Computed values

When a neutral Au vacancy (V_Au) (next to 10 Au and 2 Sn) in zeta′-Au₅Sn (24-atom cell, Sn-rich) is calculated with PBE (remark: doubtful), the formation energy E_f is 0.3 eV. We ran MACE-MPA-0 (machine-learned potential) on a neutral Li vacancy (V_Li) (site 3 of 6) in Li₁₁Mg [P6̄m2] (48-atom cell, Li-rich) and found that its formation energy E_f is 0.6 eV. We ran PBEsol on neutral vanadium on the Si site in cubic trivanadium silicide (32-atom cell, V-rich) and found that its formation energy E_f is -0.3 eV. We ran r2SCAN on a neutral Sr vacancy (V_Sr) in Sr₂BN₂Br [R3̄m] (24-atom cell, from the pure elements) (remark: doubtful: it includes the strain energy of another functional's geometry) and found that its formation energy E_f is 6.8 eV. We ran LDA on a neutral Ge vacancy (V_Ge) (site 1 of 4) in Sn₅Ge₇ [C2] (24-atom cell, Sn-rich) (remark: doubtful: it includes the strain energy of another functional's geometry) and found that its formation energy E_f is 1.6 eV. We ran PBEsol on a neutral Si vacancy (V_Si) (next to 1 Mo, 5 Si and 4 W) in W₃Mo₂Si₁₀ [C2/m] (30-atom cell, from the pure elements) and found that its formation energy E_f is 3.1 eV. We ran r2SCAN on a neutral Si-on-Ti antisite (site 2 of 2) in TiSiC2 [P3m1] (32-atom cell, from the pure elements) and found that its formation energy E_f is 0.5 eV. When a neutral Be interstitial in BeZn2S3 [P3m1] (24-atom cell, from the pure elements) is calculated with r2SCAN, the formation energy E_f is 3.7 eV. When a neutral Mg vacancy (V_Mg) (next to 4 Ga, 4 K and 6 Mg) in K₂Mg₃Ga₃ [R3m] (32-atom cell, from the pure elements) is calculated with PBEsol, the formation energy E_f is 0.1 eV. When a neutral O vacancy (V_O) in manganese(II) metaphosphate (MnP₂O₆) [P3̄1m] (27-atom cell, from the pure elements) is calculated with PBEsol, the formation energy E_f is 5.1 eV. When a neutral O vacancy (V_O) in Ge₂N₂O [Cm] (30-atom cell, from the pure elements) is calculated with PBEsol, the formation energy E_f is 3.3 eV. We ran PBE+D3 on a neutral Ga vacancy (site 3 of 6) in Ga6PAs3Sb2 [Pmm2] (24-atom cell, from the pure elements) (remark: doubtful: it includes the strain energy of another functional's geometry) and found that its formation energy E_f is 3.3 eV. We ran r2SCAN on a neutral native Zn interstitial (Znᵢ) in Zn₃S₂Se [P3m1] (36-atom cell, from the pure elements) and found that its formation energy E_f is 3.3 eV. We ran rSCAN on neutral Ca on the Li site (Ca_Li) in lithium calcium orthosilicate (Li₂CaSiO₄) [I4̄2m] (32-atom cell, from the pure elements) (remark: doubtful: it includes the strain energy of another functional's geometry) and found that its formation energy E_f is 3.5 eV. We ran rSCAN on a neutral In vacancy (V_In) (site 2 of 2) in In₂GaP₃ [P3m1] (24-atom cell, from the pure elements) (remark: doubtful: it includes the strain energy of another functional's geometry) and found that its formation energy E_f is 4.4 eV. When neutral interstitial O (Oᵢ) in barium disulfide (BaS₂) [C2/c] (24-atom cell, S-rich) is calculated with AM05 (remark: doubtful: it includes the strain energy of another functional's geometry), the formation energy E_f is -1.3 eV.